Calculated properties

α-cristobalite SiO₂(101) surface with 4.9 single silanol groups/nm², reaction O-SnMe3* + NH3 → O-SnMe2(NH2)* + CH4 (co-reactant's ligand exchange; following O-H* + SnMe4 → O-SnMe3* + CH4; the grafted Sn is bonded to one O of the surface), 1.63 nm² cell; rev-vdW-DF2//r2SCAN+rVV10 (remark: not checked against measurements); ΔE_ads of the pre-reaction complex (negative when bound): -0.65 eV; overall reaction energy ΔE (isolated reactants → isolated products): -0.57 eV; reaction energy ΔEr before product desorption, referenced to the separated reactants: -0.69 eV; desorption energy of the gas-phase product: 0.12 eV
reaction ScCp2Cl* → ScCpCl* + (Cp)* on Al/Sc-terminated Al3Sc(111) precovered with 10.3 H per nm², 2.03 nm² cell; harmonic transition-state theory on rev-vdW-DF2 (remark: this method missed its lab check on clean surfaces' barriers; DFT didn't follow the whole path; may be too fast, as any rise to the separated fragments isn't counted); log₁₀ of the forward rate constant kf (s⁻¹) at 200 °C: 2.2; log₁₀ of the forward rate constant kf (s⁻¹) at 300 °C: 4.1; log₁₀ of the forward rate constant kf (s⁻¹) at 400 °C: 5.4
amorphous mixed oxide of indium, gallium and zinc in the atomic proportions 4:1:1, In atom (bonded to 6 O; 3.08 Å from the defect) at an O vacancy (charge +2; the missing O was bonded to 2 In and 1 Zn; nearest metals Zn at 1.9 Å, In at 1.9 Å, In at 2.3 Å, In at 3.1 Å and In at 3.2 Å); LAK on r2SCAN geometries (remark: such values missed their lab check, which had only other elements; a learned potential made the glass); ¹¹⁵In NQCC (C_Q): 245 MHz
interfacial Ni in the Cu(111)/two-layer graphene coincidence supercell, one solute atom per 0.66 nm², matched at 12:13 surface cells, rotated by 16.1°, graphene strained by -1.5% and -1.5%; RPBE+D4 (remark: the same calculation in r2SCAN missed its lab check; an idealized interface, with no sites tried inside the graphene); Δ(2γ_int) per solute atom in the Rice-Wang model, solute on the Cu fracture surface (negative = embrittling): 0.00 eV
thermal ALD of tungsten films on W(110) from WBr₅, with B₂H₆ as the second reactant, doses: 10 Pa for 2 s then 100 Pa for 10 s, with 5 s purges; a mean-field microkinetic model on rev-vdW-DF2 (worse than guessing on published processes) (remark: this model missed its lab check; by-products leave only because the model's crowding weakens their binding; self-limited growth, with solid WB favoured); net areal density of W atoms added per cycle at 300 °C: 6.0 atoms/nm²; net areal density of W atoms added per cycle at 400 °C: 10 atoms/nm²
Ge(100)-(2×1):H with one H per dimer atom, etch step (*Ge)2(*GeH)Ge(OCH3) + H2O(g) → (*Ge)2Ge(OCH3)(OH) + *GeH2 (H2O breaking the Ge-Ge dimer bond), 1.28 nm² cell; HSE06-D3(BJ)//r2SCAN+rVV10 (remark: r2SCAN+rVV10 missed its lab check on barriers); forward barrier from the adsorbed state: 1.33 eV; saddle-point energy relative to the separated-reactant asymptote: 0.95 eV; reverse activation barrier: 1.02 eV
single Ga adatom on clean MgO(100); HSE06+D3(BJ)//r2SCAN+rVV10 (remark: the same calculation in r2SCAN+rVV10 missed its lab check on metal adatoms); energy of adsorption from the free atom (negative for stable adsorption): -1.042 eV
gaseous Ti(C18H15As)2Cl4 (C18H15As has SMILES c1ccc([As](c2ccccc2)c2ccccc2)cc1), from the crystal with space group P-1, 1 formula unit per primitive cell, an ordered model of a disordered crystal; r2SCAN on an unrelaxed geometry taken from a crystal; energy of the S = 1 state relative to the S = 0 state: 223 kJ/mol
a free-standing (101) film of 6 cation layers cut from tetragonal (P42/nmc) Hf0.5Zr0.5O2, indexed on a 3.6 × 3.6 × 5.2 Å cell, Hf and Zr in alternate planes, bare, doped with 1 Sr for Hf and 1 O vacancy per 45 Å² cell, dopants in the second cation layer; r2SCAN+rVV10 (remark: not checked against measurements; the doped film is only metastable); mean Δ bond vector, doped vs undoped, in cation layer 1 from the dopant-side face: 0.53 Å; mean Δ bond vector, doped vs undoped, in cation layer 2 from the dopant-side face: 0.41 Å; mean Δ bond vector, doped vs undoped, in cation layer 3 from the dopant-side face: 0.16 Å; mean Δ bond vector, doped vs undoped, in cation layer 4 from the dopant-side face: 0.05 Å; mean Δ bond vector, doped vs undoped, in cation layer 5 from the dopant-side face: 0.02 Å; mean Δ bond vector, doped vs undoped, in cation layer 6 from the dopant-side face: 0.03 Å
inward migration of atomic oxygen at the (0001) surface of ruthenium, the most weakly bound atom of an adsorbed layer of 10.5 O atoms/nm² (6 per cell), with the others left on the surface, from its most stable site up to 2.15 Å deep to that 2.15 to 4.3 Å deep; BEEF-vdW on rescaled rev-vdW-DF2 geometries (remark: not checked against measurements); overall barrier height excluding zero-point energy: 1.98 eV
amorphous GeSe₂ network, reaction Se-Se + CH3OH → Se-OCH3 + H-Se of one molecule with one Se-Se bond, at one 2.38 Å bond picked for a low transition state, with the attacked Se bonded to 1 Ge and 1 Se, and the leaving Se to 1 Ge and 1 Se at an angle of 96° to the bond; rev-vdW-DF2 on r2SCAN+rVV10 geometries (remark: the same calculation in r2SCAN+rVV10 missed its lab check on reaction energies; a learned potential made the glass; counted from a lower form of the glass); E(product) − E(empty glass) − E(free molecule): 0.87 eV
Sc_Hf in free-standing monolayer 1T-HfS₂; rev-vdW-DF2 (remark: depends on the cell's size; a lower bound, as the guest's own compounds aren't counted; not checked against measurements); formation energy E_f of the neutral defect in the Hf-rich limit, relative to hcp Sc: 0.45 eV; formation energy E_f of the neutral defect in the S-rich limit, relative to hcp Sc: -4.26 eV
RhCl(CO)2 adsorbed on Si-terminated MnP-type RhSi(011) (axes b < a < c) precovered with 7.6 CH3 per nm², 1.58 nm² cell; rev-vdW-DF2 (remark: the surface itself rearranges; the layer rearranges into a higher form than its reference, and a lower one may exist; the search may have missed a lower arrangement of the layer); smallest bond length between Rh of the adsorbate and Si of the surface: 2.36 Å; d_min(Rh_ads-Rh_surf): 2.74 Å; smallest bond length between C of the adsorbate and Rh of the surface: 2.04 Å; d_max(Rh-C) within the adsorbate: 2.05 Å; d_max(C-O) within the adsorbate: 1.18 Å; rhodium–chlorine bond length in the adsorbate: 2.39 Å
amorphous indium gallium oxide with an atomic In:Ga ratio of 1:2, O atom (bonded to 1 In and 2 Ga at 1.85 to 2.13 Å) (the 2nd highest in coupling of 3 such), defect-free, quenched sample 8; LAK on r2SCAN geometries (remark: such values missed their lab check; a learned potential made the glass); C_Q(¹⁷O): 5.56 MHz
gaseous Ti(OiPr), name: isopropoxotitanium; G0W0@ωB97X-D3(BJ)//ωB97X-D3(BJ) (remark: not checked against measurements; a ground state's spin is unsure); BE of occupied level 13 (levels counted from the highest, degeneracies grouped): 29.5 eV
germanium vacancy close to the Ge(001)/GeO₂ interface, 8.4 Å into the Ge from interface 2, at a site bonded to 4 Ge; HSE (remark: one site in one model; not converged with the cell's size; this method missed its lab check); effective correlation energy U for defect charge q = 0: 0.36 eV; effective correlation energy U for defect charge q = -1: 0.14 eV; effective correlation energy U for defect charge q = -2: 0.47 eV; effective correlation energy U for defect charge q = -3: 0.27 eV
Si(100)-(2×1), with one F on each dimer atom, etch step (*Si)2(*SiF)SiF + NF3(g) → (*Si)(*SiF)SiF2 + *Si(NF2) (NF3 breaking the Si-Si back bond), 1.18 nm² cell; HSE06-D3(BJ)//r2SCAN+rVV10 with a ωB97M-V cluster correction (remark: not checked against measurements); ΔE_ads prior to reaction (< 0 when bound): -0.15 eV
hydrogen loss from adsorbed SiH₃N(CH₃)₂ (SiH₃N(CH₃)₂* → SiH₂N(CH₃)₂* + H*) on the Si-terminated C54-TiSi₂(111) slab carrying 3.7 preadsorbed N(CH₃)₂/nm², 1.36 nm² cell; optB88-vdW//rev-vdW-DF2 (remark: the same calculation in rev-vdW-DF2 missed its lab check on clean surfaces' barriers; the layer rearranges into a higher form than its reference, and a lower one may exist; it binds differently on the clean surface); change in transition-state energy from the clean surface, with both energies relative to the gas: 1.01 eV
4H-SiC, beryllium incorporated on the silicon sublattice complexed with gallium incorporated on the silicon sublattice (BeSi–GaSi), in its lowest form at each charge; HSE (remark: the spin is unsure; it may have changed its form; not checked against measurements); change in defect formation energy at -2% biaxial strain in the (001) plane for charge state -1, with the Fermi level at the VBM: -90 meV
amorphous mixed oxide of indium, gallium and zinc in the atomic proportions 2:3:1, mean spectrum of 8 random O atoms, defect-free, quenched sample 1, 1 eV broadening, energy scale calibrated to ZnO's measured peak; r2SCAN with a full core hole (remark: such values missed their lab check; a learned potential made the glass); photon energy at which the O K-edge absorption cross section first reaches 0.25 Mb: 532.18 eV; E_centroid (O K-edge XAS, 528–548 eV): 538.63 eV; oxygen K-shell absorption peak energy Ep (only peak): 534.8 eV
AlRh (space group Pm3̄m), aluminum diffusion via vacancies, self-diffusion; PBEsol on r2SCAN geometries (remark: not checked against measurements; activation energies built on it missed their lab check); barrier to long-range 3D migration: 2.11 eV
the reaction 3.362 W(s) + CH3CH(CH3)OH(g) → 0.02128 W17O47(s) + 3 WC(s) + 4 H2(g); RPBE//rev-vdW-DF2 (remark: not checked against measurements); reaction energy (electronic): 0.18 eV; Gibbs free energy of reaction at 200 °C and 1 bar partial pressure of each gas: -2.07 eV; Gibbs free energy of reaction at 300 °C and 1 bar partial pressure of each gas: -2.36 eV; Gibbs free energy of reaction at 400 °C and 1 bar partial pressure of each gas: -2.65 eV
amorphous form of InGaZnO₄, O atom (bonded to 2 In and 2 Zn; 2.61 Å from the defect) at an O vacancy with one H 2.4 Å away (charge -1; as H on metal; the missing O was bonded to 3 In and 1 Ga; the metals nearest to the vacant site are Ga at 1.4 Å, In at 1.9 Å, In at 2.1 Å, In at 2.5 Å and Ga at 3.4 Å); LAK on r2SCAN geometries (remark: such values missed their lab check; a learned potential made the glass; it may ionize in a larger cell; metals trap two of the electrons, and in HSE06 such forms are almost never as stable as charge +1); C_Q(¹⁷O): 3.77 MHz
HfO2 (space group Pca21), C on O's site next to Mg on Hf's site, charge +1, spin 1/2, on the O site with 3 Hf at a mean 2.10 Å, about C1 symmetry, nucleus: Hf with 6 O at 2.10 to 2.26 Å and 1 C at 2.26 Å, 2.26 Å from the atom with the most spin; r2SCAN on HSE06 geometries (remark: the electron may be partly the host's own); spin density integrated over the atom's Voronoi cell: 0.057 electrons
the gas-phase dissociative electron attachment e⁻ + Cu(nacnac)(N2) → Cu(N2) + nacnac⁻, nacnac: N,N'-dimethyl-2,4-pentanediiminato; B2GP-PLYP-D3(BJ)//ωB97X-D3(BJ) (remark: not checked against measurements; a ligand is only loosely held, with no true bond); thermodynamic threshold energy at 0 K: 2.62 eV
HfZrO4 (space group Pc), Cr on Hf's site, net spin 3 μB at charge -1 and 4 μB at charge -2; DD-r2SCAN; (-1/-2) defect level above the top of the valence band: 4.62 eV; (-1/-2) defect level below the bottom of the conduction band: 1.71 eV
amorphous mixed oxide of indium, gallium and zinc in the atomic proportions 1:4:1, O atom (neighbours Ga at 1.91 Å (which has 5 O), Zn at 2.12 Å (4 O), In at 2.12 Å (5 O), In at 2.37 Å (6 O); 2.41 Å from the defect) at an O vacancy (charge +2; the missing O was bonded to 2 Ga and 1 Zn; nearest metals Ga at 1.9 Å, Zn at 2.1 Å, Ga at 2.6 Å, Ga at 3.4 Å and Ga at 3.4 Å); r2SCAN with a full core hole (remark: such values missed their lab check; a learned potential made the glass; includes a lasting rearrangement of the glass); chemical shift of the O K absorption edge onset vs. the same atom with the defect absent: 0.33 eV; defect-induced shift of the same atom's O K-edge absorption centroid: -0.04 eV
amorphous gallium zinc oxide with an atomic Ga:Zn ratio of 5:1, O atom (neighbours Ga at 1.88 Å (which has 4 O), Ga at 1.89 Å (4 O), Ga at 1.91 Å (4 O)), defect-free, quenched sample 5; HSE06 ΔSCF on r2SCAN geometries (remark: not checked against measurements; a learned potential made the glass); ΔEB(O 1s) with respect to the pristine-film O average: 0.68 eV
short-circuited metal-insulator-metal stack (metal: Pt(111), insulator: wurtzite Al₀.₆₇Sc₀.₃₃N(0001)), 8 cation planes thick, ordered alloy with zigzag chains of the rarer cation, fcc Pt strained to fit the film, single domain, with In in place of all the outermost cations at its top interface; spin-polarized r2SCAN+rVV10 on geometries relaxed without spin (remark: not checked against measurements; an interface reacted); energy difference between polarization states (up minus down): -1.67 J/m2
As vacancy near the interface of Al₂O₃ on As-terminated In₀.₅Ga₀.₅As(001), 6.8 Å into the In0.5Ga0.5As from interface 1, the upper As-terminated (001) face of In0.5Ga0.5As against Al2O3, at a site bonded to 2 Ga + 2 In, Fermi level at the VBM of In0.5Ga0.5As, against grey As; r²SCAN (remark: one site in one model; not checked against measurements); defect formation energy E_f for q = +3: 3.26 eV; defect formation energy E_f for q = +2: 3.04 eV; defect formation energy E_f for q = +1: 2.31 eV; defect formation energy E_f for q = 0: 2.80 eV; defect formation energy E_f for q = -1: 3.25 eV
ordered Mg₀.₅Zn₀.₅Se (space group P4̄m2), molybdenum in an interstitial position (Moᵢ), an ordered alloy, with the pure elements as reservoirs; r2SCAN+rVV10 with HSE06 band edges (remark: a lower state may be missing; not checked against measurements); formation energy for EF in the middle of the band gap: 3.79 eV; energetically most favorable charge state, Fermi level halfway between VBM and CBM: 2 e
InP (space group F4̄3m), (111) cleavage, cut between atomic planes 2.56 Å apart, with In outermost on one side and P on the other; r²SCAN; unrelaxed separation energy at an opening displacement of 0.15 Å: 0.070 J/m2; unrelaxed separation energy at an opening displacement of 0.3 Å: 0.235 J/m2; unrelaxed separation energy at an opening displacement of 0.45 Å: 0.447 J/m2; unrelaxed separation energy at an opening displacement of 0.6 Å: 0.680 J/m2; unrelaxed separation energy at an opening displacement of 0.8 Å: 0.992 J/m2; unrelaxed separation energy at an opening displacement of 1.05 Å: 1.354 J/m2